First-principles data

Within DFT (r2SCAN), Ca2Fe3Si4 (Cmcm) is found to have a formation energy of -0.36 eV per atom. F2NNb (Pna2_1) was studied in r²SCAN+rVV10, where its volume equals 14.6 Å³ per atom. Within r²SCANh, delafossite copper scandium oxide (R-3m) is found to have a magnetic moment of 0.00 μB per atom. the (100) BiPb2Se4Tl surface (P4/mmm) was studied in r²SCAN+rVV10, where its surface energy equals 0.32 J/m². the (021) IrMn2Rh surface (Cmmm) was studied in DFT (r2SCAN), where its work function equals 4.78 eV. Within DFT (r2SCAN), alpha-molybdenum disilicide is found to have a formation energy of -0.47 eV per atom. As measured, MoSi2 (I4/mmm) has a formation enthalpy of -31 kcal/mol (298 K). AgInTe4Zr (P4_122) was studied in r²SCAN+rVV10, where its calculated band gap equals 0.30 eV. BI6K3 (C2/m) was studied in DFT (r2SCAN), where its volume equals 47.0 Å³ per atom.